Computed values

the bond scission of adsorbed CF3C(O)CC(CF)O that gives CF2C(O)CC(CF)O* and F* on copper (111) was studied in RPBE//rev-vdW-DF2 (remark: not checked against measurements), where its reaction energy (each species adsorbed separately) equals 0.67 eV.
The reaction SiH3* → SiH2* + H* (decomposition of an adsorbed fragment; the group's H moves to a surface Si atom that is three or more bonds from its site, and its Si atom bonds to a surface Si atom that is two bonds from its site) at the two atoms of one dimer (Si-SiH3 and Si-H) on otherwise clean Si(001)-2×1 under +1.5% in-plane strain (periodic surface cell, 2.44 nm²) was studied in rev-vdW-DF2//r²SCAN+rVV10 (remark: not checked against measurements; a bare dimer is flat rather than buckled in some state; on this stretched face a flat dimer may be lower), where its reaction energy equals -0.37 eV and its reaction energy (to the product, at the best site found) equals -0.73 eV.
Within rev-vdW-DF2//r²SCAN+rVV10, the reaction [S]* + Zr(NMe2)4 → NMe2* + [S]Zr(NMe2)3* (Zr(NMe2)4 = tetrakis(dimethylamido)zirconium) at a full inhibitor layer of butanethiol (bound by BuSH → C4H9* + S* + ½ H2; 2.7 per nm²) on clean (110) facet of W (simulation cell cross-section 1.48 nm²) (remark: not checked against measurements) is found to have a reaction energy (from the separated reactants to the adsorbed products) of -0.12 eV and a reaction energy (from the separated reactants to the separated products) of 4.01 eV.
Within r²SCAN+rVV10, the reaction toluidine → C7H8N* + H* (by N-H scission, opening one of the surface's Si-N bonds; toluidine = p-toluidine) on a-Si3N4 slab terminated by NH2 (4.3 nm⁻²) and NH (4.3 nm⁻²) (simulation cell cross-section 1.16 nm²) (remark: not checked against measurements; its edge-sharing tetrahedra may be unusually reactive; one patch of a glass that a learned potential made; the slab has a lower form) is found to have a reaction energy (from the separated reactants to the adsorbed products) of -1.27 eV.
Within rev-vdW-DF2, the bond-breaking step that turns adsorbed N(CH3)2 into adsorbed CH3NCH2 plus hydrogen adatom on Al/Ir-terminated IrAl(110) (remark: not checked against measurements) is found to have a reaction energy (each species adsorbed separately) of -0.54 eV.
Within ωB97M-V//r²SCAN+rVV10, the reaction [C2H3O2]* + Mo(MeCp)(CO)2(NO) → [C2H3O2]Mo(MeCp)(CO)(NO)* + CO (Mo(MeCp)(CO)2(NO) = dicarbonyl(methylcyclopentadienyl)(nitrosyl)molybdenum) at a full inhibitor layer of acetic acid (bound by AcOH + OH* → C2H3O2* + H2O; 5.4 per nm²) on amorphous Al2O3 surface bearing 7.2 OH groups per nm² (simulation cell cross-section 1.11 nm²) (remark: not checked against measurements; one patch of a glass that a learned potential made; the reference layer relaxed to a lower form; the slab has a lower form) is found to have a reaction energy (from the separated reactants to the adsorbed products) of 0.20 eV and a reaction energy (from the separated reactants to the separated products) of 0.34 eV.
Within RPBE//rev-vdW-DF2, AlH(CH3)2Cl* + Rh(PF3)2* → Al(CH3)2Cl* + RhH(PF3)2* on RhAl(110) (Al/Rh termination) (remark: this method puts whole depositions too far uphill; a bond is so stretched that an adsorbate may be little more than its pieces) is found to have a reaction energy (each species adsorbed separately) of 0.20 eV.
The etch step (*Ge)2(*GeF)SiF + F(g) → (*Ge)2SiF2 + *GeF• (F• breaking the Si-Ge dimer bond, from the Si side) on (100)-(2×1) Si0.5Ge0.5 with one F on each dimer atom (site with one Si atom initially bonded to one F (1.59 Å) and three Ge (2.38, 2.39, 2.46 Å), 1.22 nm² surface cell) was studied in RPBE//r²SCAN+rVV10 (remark: not checked against measurements; one random arrangement of the alloy), where its reaction energy (from the separated reactants to the product) equals -3.91 eV.
Within RPBE//rev-vdW-DF2, the decomposition of the NO adsorbate to N and O adatoms on mixed Co/Si-terminated CoSi(100) (remark: not checked against measurements) is found to have a reaction energy (each species adsorbed separately) of -0.88 eV.
the reaction NH3* → NH2* + H* on Ru(0001) precovered with 9.8 NH per nm² (1.02 nm² cell) was studied in r²SCAN+rVV10//rev-vdW-DF2 (remark: not checked against measurements; the layer rearranges into a higher form than its reference, and a lower one may exist), where its reaction energy (each species adsorbed separately) equals 0.35 eV.
cyclo[CH2CH2CH2CH2CHCH]* → cyclo[CH2CH2CH2CHCHCH]* + H* on Si-terminated tetragonal MoSi2(112) was studied in rev-vdW-DF2 (remark: not checked against measurements), where its reaction energy (each species adsorbed separately) equals -0.17 eV.
Within RPBE//rev-vdW-DF2, the conversion of adsorbed Ti(N(CH3)2)2Cl2 and AlH(CH3)2 species into adsorbed Ti(N(CH3)2)2Cl and AlH(CH3)2Cl species on Al3Ti(110) with Al termination (remark: this method puts whole depositions too far uphill) is found to have a reaction energy (each species adsorbed separately) of -0.09 eV.
Within r²SCAN on r²SCAN+rVV10 geometries, the reaction Si-N + NH3 → Si-NH2 + H-N of one molecule with one Si-N bond in Si-rich hydrogenated amorphous silicon nitride (a-SiN:H, 13 at.% H, Si52N56H16 supercell) (at one 1.83 Å bond picked for a low product, with the attacked Si bonded to 3 N and 1 Si, and the leaving N to 3 Si at angles of 114° and 125° to the bond) (remark: the same calculation in r2SCAN+rVV10 missed its lab check on reaction energies; the glass is a bond-switching model) is found to have a reaction energy (from the free gas and the empty glass, negative if favourable) of -0.54 eV.
*Mo(NH)(OH)Cl → *Mo(NH)Cl + *OH on β-Mo2N(001) (Mo/N-terminated) was studied in r²SCAN+rVV10//rev-vdW-DF2 (remark: this method puts whole depositions too far uphill), where its reaction energy (each species adsorbed separately) equals 0.30 eV.
Within RPBE//rev-vdW-DF2, H2* → 2 H* on CO-precovered Mo(110) (7.1 CO/nm²) (cell cross-section 1.12 nm^2) (remark: not checked against measurements) is found to have a reaction energy (each species adsorbed separately) of -0.78 eV.
the reaction AlCpI2* → AlCpI* + I* on Al-terminated Al3Ta(110) was studied in optB88-vdW//rev-vdW-DF2 (remark: this method puts whole depositions too far uphill), where its reaction energy (each species adsorbed separately) equals 0.28 eV.
Within optB88-vdW//rev-vdW-DF2, the reaction CO* → C* + O* on Ni/Si-terminated NiSi(010) (axes b < a < c) (remark: not checked against measurements) is found to have a reaction energy (each species adsorbed separately) of -1.00 eV.
The ligand transfer F* + TiCl4 → Cl* + TiFCl3, which hands Cl to a top Ga atom (originally bonded to 3 F and 2 O; already with 1 Cl in place of as many F) on fluorinated β-Ga2O3(010), with 11.6 F per nm² (1.37 nm² cell) was studied in r²SCAN+rVV10 (remark: not checked against measurements; the ligand ends on another atom; the surface is metastable, as it has a lower form), where its reaction energy (from the separated reactants to the separated products) equals -0.54 eV and its desorption energy of the gaseous product equals 0.89 eV.
Within RPBE//r²SCAN+rVV10, the ligand transfer F* + Hhfac → hfac* + HF, which hands hfac to a top Hf atom (originally bonded to 6 F) on amorphous form of HfF4 (1.39 nm^2 surface supercell) (remark: not checked against measurements; one site of one small amorphous model; the product has a lower form) is found to have a reaction energy (from the separated reactants to the separated products) of 1.52 eV and a desorption energy of the gaseous product of 0.08 eV.
the reaction CH2NCH* → CHNCH* + H* on Al/Co-terminated CoAl(110) was studied in r²SCAN+rVV10//rev-vdW-DF2 (remark: not checked against measurements; the slab's lower magnetic state isn't used), where its reaction energy (each species adsorbed separately) equals 0.03 eV.
Within HSE06-D3(BJ)//r²SCAN+rVV10, the reaction O-H* + MoCp2H2 → O-MoH2(C5H5)* + CpH (MoCp2H2 = bis(cyclopentadienyl)dihydridomolybdenum) on monoclinic ZrO2(-111), hydroxylated (4.5 bridging OH per nm²) (simulation cell cross-section 1.33 nm²) (remark: not checked against measurements) is found to have a reaction energy (from the separated reactants to the adsorbed products) of -0.21 eV, a reaction energy (from the separated reactants to the separated products) of -0.04 eV and a desorption energy of the gaseous product of 0.18 eV.
Within r²SCAN+rVV10//rev-vdW-DF2, the bond-breaking step that turns adsorbed AlCl2I into adsorbed AlClI plus chlorine adatom on Al/Sc-terminated Al3Sc(111) (remark: this method puts whole depositions too far uphill) is found to have a reaction energy (each species adsorbed separately) of 0.02 eV.
Within RPBE//rev-vdW-DF2, CNC(CH3)NC* + O* -> CNC(CH2)NC* + OH* on Rh (111) (remark: not checked against measurements) is found to have a reaction energy (each species adsorbed separately) of 1.17 eV.
SiH3 loss from the ring (cyclo[CH(SiH3)CHCHCHCH]* → (Cp)* + SiH3*) on the Si-terminated (011) face of IrSi with axes b < a < c was studied in RPBE//rev-vdW-DF2 (remark: not checked against measurements), where its reaction energy (each species adsorbed separately) equals -0.74 eV.
The reaction O-H* + TiCl4 → O-TiCl3* + HCl at a full inhibitor layer of butanethiol (bound by BuSH + OH* → C4H9S* + H2O; 2.7 per nm²), less one molecule per cell, on amorphous TiO2 surface bearing 4.1 OH groups per nm² (simulation cell cross-section 1.46 nm²) was studied in r²SCAN+rVV10 (remark: not checked against measurements; one patch of a glass that a learned potential made), where its reaction energy (from the separated reactants to the adsorbed products) equals -0.62 eV and its reaction energy (from the separated reactants to the separated products) equals -0.45 eV.
Within RPBE//rev-vdW-DF2, the reaction CHNH* → HCN* + H* on Ni-terminated δ-Ni2Si(100) (axes b < a < c) (remark: not checked against measurements) is found to have a reaction energy (each species adsorbed separately) of 0.46 eV.
the decomposition of adsorbed Al(CH3CH(CH2)CH3)3Cl to adsorbed Al(CH3CH(CH2)CH3)3 and an adsorbed Cl atom on the Al-terminated (001) surface of θ-CuAl2 was studied in optB88-vdW//rev-vdW-DF2 (remark: this method puts whole depositions too far uphill), where its reaction energy (each species adsorbed separately) equals 0.11 eV.
The reaction MoOCl4 → MoOCl3* + Cl* (with one of the surface's O pulled off it and onto the Mo) on amorphous Ta2O5 surface bearing 4.7 OH groups per nm² (simulation cell cross-section 1.27 nm²) was studied in optB88-vdW//r²SCAN+rVV10 (remark: not checked against measurements; one patch of a glass that a learned potential made; other bonds change too; the slab has a lower form), where its reaction energy (from the separated reactants to the adsorbed products) equals -1.80 eV.
Within r²SCAN+rVV10//rev-vdW-DF2, dissociation of adsorbed SiHCl2 into SiCl2* and H* on Si-terminated CoSi2(111) (remark: not checked against measurements) is found to have a reaction energy (each species adsorbed separately) of -0.36 eV.
Within ωB97M-V//r²SCAN+rVV10, the etch step *OH + *OH → *O + H2O(g) (H2O forming from OH and a neighbouring OH; once the site has reacted with 2 HF) on clean surface of amorphous HfO2 (1.19 nm^2 surface supercell) (remark: not checked against measurements; one patch of a glass that a learned potential made; other bonds change too; the initial surface may have a lower form) is found to have a reaction energy (to the separated products, at the best site found) of 1.05 eV.
the reaction tmeda* + O* → CH3N(CH3)CH2CHN(CH3)CH3* + OH* on Ni(111) (tmeda: tetramethylethylenediamine) was studied in optB88-vdW//rev-vdW-DF2 (remark: not checked against measurements), where its reaction energy (each species adsorbed separately) equals 0.04 eV.
Within r²SCAN+rVV10, the reaction Si-O + HF → Si-F + H-O of one molecule with one Si-O bond in amorphous Hf2Si2O5N2 (at one 1.64 Å bond picked for a low transition state and for a low product, with the attacked Si bonded to 3 O and 1 N, and the leaving O to 1 Si and 2 Hf at angles of 90° and 138° to the bond) (remark: this method missed its lab check on reaction energies; a learned potential made the glass; other bonds change too; the search is unsure in glasses with a metal; the attacked bond doesn't fully break) is found to have a reaction energy (from the free gas and the empty glass, negative if favourable) of -1.03 eV.